First-principles data

* (010)-oriented Cd₄ZnS₅ surface (Imm2, no. 44), t_film = 10.2 Å: HSEsol calculated Eg 2.56 eV
* TaB₂ (I4₁/amd, no. 141): AM05 calculated Eg 0.00 eV; vs expt.: TaB2 (P6/mmm): band gap = 0 eV (metallic, no gap)
* FeCu₂Al₂In₂ (F222, no. 22): TM calculated Eg 0.00 eV
* Mg2BN2Br, (010) film, about 10 Å thick, with Al for the outermost B: HSE06 calculated Eg 2.90 eV
* BaPtS₆ (P1̄, no. 2): HSE06 calculated Eg 2.39 eV
* (112̄0)-oriented LaY₄Se₅ surface (R3̄m, no. 166), t_film = 8.1 Å: HSEsol calculated Eg 0.00 eV
* Mo₂GaC, slab model of the (101̄0) surface, about 8 Å thick, with tin in place of the outermost gallium: HSE06 calculated Eg 0.00 eV
* ZrSSe (Cm, no. 8): HSE06+D3 calculated Eg 1.26 eV; vs expt.: ZrSSe (P-3m1): band gap = 1.46 eV (single crystal, n-type, approximate)
* (112̄0)-oriented BaRhAg₂In₄ surface (R3̄m, no. 166), t_film = 11.5 Å: HSE06 calculated Eg 0.00 eV
* (010)-oriented Hf₃TiIn surface (Cmcm, no. 63), t_film = 11.3 Å: r2SCAN calculated Eg 0.00 eV
* Ta4W3 (Cm), (010) surface, 8.0 Å film: HSE06 calculated Eg 0.00 eV
* WCr5 (C2/m), (100) surface, 8.6 Å film: vdW-DF-cx calculated Eg 0.00 eV
* Co₂MoSi₃ (R3m, no. 160): HSE06 calculated Eg 0.69 eV
* (100)-oriented Li₃NbO₄ surface (I4/mmm, no. 139), t_film = 8.2 Å: HSE06 calculated Eg 4.46 eV
* URh₂Ge₂ (P4/nmm, no. 129): HSE06 (remark: not the ground state) calculated Eg 0.00 eV; vs expt.: URh2Ge2 (phase not stated): band gap = 0 eV (a metal, no gap)
* TaNb₂C₂ (R3̄m, no. 166): HSE06 calculated Eg 0.00 eV
* Mo4ReS9Te (Cm): HSE06+D3(BJ) calculated Eg 0.00 eV
* SrSe₂ (C2/c, no. 15): HSEsol calculated Eg 1.42 eV
* PdAu, slab model of the (100) surface, ~9 Å thick ({0001} of the parent hexagonal lattice), outermost Au replaced by Cu: HSE06 calculated Eg 0.00 eV
* K₄Au₄Se₇S (Imm2, no. 44): PBEsol+D3 calculated Eg 0.92 eV
* Ca₂Mg₄Zn, slab model of the (0001) surface, about 15 Å thick, orientation given in the ordered crystal's axes, with silver in place of the outermost magnesium: PBEsol calculated Eg 0.00 eV
* (100)-oriented NbNiAs surface (Pnma, no. 62), t_film = 12.5 Å: HSE06 calculated Eg 0.00 eV
* AuBi, slab model of the (101̄0) surface, thickness: approx. 12 Å: r2SCAN calculated Eg 0.00 eV
* (0001)-oriented Mg₆In₈Ga surface (R3̄, no. 148), t_film = 12.2 Å: HSE06 calculated Eg 0.00 eV
* (100)-oriented Pt₄Ni₃Ga surface (I4/mmm, no. 139), t_film = 3.8 Å: HSE12s calculated Eg 0.00 eV
* (010)-oriented Ti₃V₂C₅ surface (C2/m, no. 12), t_film = 6.3 Å: PBEsol calculated Eg 0.00 eV
* (001)-oriented YCuS₂ surface (P2₁2₁2₁, no. 19), t_film = 6.2 Å: HISS calculated Eg 2.95 eV
* Tl3SeF (P21/m): MS0 calculated Eg 0.52 eV
* (010)-oriented SrMgH₄ surface (Cmc2₁, no. 36), t_film = 13.3 Å: sX-LDA calculated Eg 3.28 eV
* Sr2IrCuO6 (I4/m), (100) surface, 5.3 Å film: LDA (remark: not the ground state) calculated Eg 0.00 eV
* CuInSn (P4₂/mmc, no. 131): r2SCAN+SOC calculated Eg 0.00 eV
* Rb2CaZn2Se4 (C2/m), (010) surface, 8.2 Å film: HISS calculated Eg 2.35 eV